Within HSE06 hybrid DFT, B incorporated on the Ga sublattice neighboring a vacancy on the Ga sublattice in gallium(III) antimonide (GaSb) (in the energetically most favorable arrangement on its migration route) (remark: not checked against measurements) is found to have a relaxation volume of the defect with charge -3, electron chemical potential at the VBM of -44.9 Å3 and a relaxation volume (charge state -3, electron reservoir at the CBM) of -118.4 Å3. Within r2SCAN meta-GGA, In incorporated on the Hf sublattice neighboring N incorporated on the O sublattice in monoclinic hafnium(IV) oxide (P21/c) (lowest formation energy configuration for each q) (remark: not checked against measurements) is found to have a relaxation volume of the defect with charge +4, electron chemical potential at the VBM of 13.2 Å3, a relaxation volume (charge state +4, electron reservoir at the CBM) of 16.6 Å3, a rate of change of the formation energy with equibiaxial tensile strain in (001), charge +4, Fermi level at the top of the valence band of -112 meV/% and a dE_f/dε (uniaxial stress ∥ [100], tensile ε > 0, q = +4, EF = E_VBM) of -9 meV/%. Within HSE06 hybrid DFT, Zr on La's site next to interstitial H in hexagonal La2O3 (P-3m1) (in its lowest form at each charge) (remark: not checked against measurements) is found to have a relaxation volume ΔV_rel of the 0 charge state of 3.4 Å3, a formation energy sensitivity to equibiaxial tensile strain in the (001) plane for the defect with charge 0, ∂E_form/∂ε of 72 meV/%, a strain derivative of the defect formation energy for uniaxial stress along [100] (tensile strain positive), charge state 0, minimum over defect orientations of -11 meV/% and a strain derivative of the defect formation energy for uniaxial stress along [100] (tensile strain positive), charge state 0, maximum over defect orientations of 24 meV/%. Within DD-r2SCAN, Ti on Hf's site next to a vacancy of Hf in HfSiO4 (I41/amd) (in its lowest form at each charge) (remark: not checked against measurements) is found to have a relaxation volume ΔV_rel of the 0 charge state of -4.5 Å3, a formation energy sensitivity to equibiaxial tensile strain in the (001) plane for the defect with charge 0, ∂E_form/∂ε of 149 meV/%, a strain derivative of the defect formation energy for uniaxial stress along [100] (tensile strain positive), charge state 0, minimum over defect orientations of 69 meV/% and a strain derivative of the defect formation energy for uniaxial stress along [100] (tensile strain positive), charge state 0, maximum over defect orientations of 73 meV/%. Within DD-r2SCAN, Ga on Zr's site next to a vacancy of O in monoclinic ZrO2 (P21/c) (in its lowest form at each charge) (remark: not checked against measurements) is found to have a relaxation volume of the defect with charge -1, electron chemical potential at the VBM of -0.2 Å3, a relaxation volume (charge state -1, electron reservoir at the CBM) of -0.5 Å3, a rate of change of the formation energy with equibiaxial tensile strain in (001), charge -1, Fermi level at the top of the valence band of 77 meV/% and a dE_f/dε (uniaxial stress ∥ [100], tensile ε > 0, q = -1, EF = E_VBM) of -28 meV/%. Within HSE06 hybrid DFT, C incorporated on the O sublattice neighboring Hf incorporated on the Al sublattice in alpha-aluminum(III) oxide (R-3c) (lowest formation energy configuration for each q) (remark: not checked against measurements) is found to have a relaxation volume ΔV_rel of the 0 charge state of 15.4 Å3. Au on Ga's site in zinc-blende GaP (F-43m) (in its lowest form at each charge) was studied in DD-r2SCAN (remark: not checked against measurements), where its relaxation volume of the defect with charge -1, electron chemical potential at the VBM equals 2.5 Å3, its relaxation volume (charge state -1, electron reservoir at the CBM) equals 5.3 Å3, its lower bound over defect orientations of the formation energy change per unit tensile biaxial strain in the (001) plane, charge -1, Fermi level at VBM equals -91 meV/%, its max. slope of formation energy vs. (001) biaxial tensile strain across orientational variants of the defect, q = -1, EF = VBM equals 22 meV/%, its dE_f/dε for uniaxial stress ∥ [110] (ε > 0 in tension, q = -1, EF = E_VBM, min. over orientations) equals -45 meV/% and its formation energy change per unit tensile strain under [110] uniaxial stress, highest value over orientations, q = -1, EF at the valence band maximum equals 11 meV/%. Within r2SCAN meta-GGA, Mo on C's site in C (Fd-3m) (in its lowest form at each charge) is found to have a relaxation volume of the defect with charge +1, electron chemical potential at the VBM of 14.4 Å3, a relaxation volume (charge state +1, electron reservoir at the CBM) of 15.2 Å3, a lower bound over defect orientations of the formation energy change per unit tensile biaxial strain in the (001) plane, charge +1, Fermi level at VBM of -782 meV/%, a max. slope of formation energy vs. (001) biaxial tensile strain across orientational variants of the defect, q = +1, EF = VBM of -605 meV/%, a dE_f/dε for uniaxial stress ∥ [110] (ε > 0 in tension, q = +1, EF = E_VBM, min. over orientations) of -386 meV/% and a formation energy change per unit tensile strain under [110] uniaxial stress, highest value over orientations, q = +1, EF at the valence band maximum of -299 meV/%.